Computed values

Calculations on Na3F2Cl (P-3m1) with B3LYP yield a calculated band gap of 5.54 eV.
With HISS+SOC, we obtain for BeZn3Se2Te2 (Pmm2) a calculated smallest direct gap of 2.513 eV.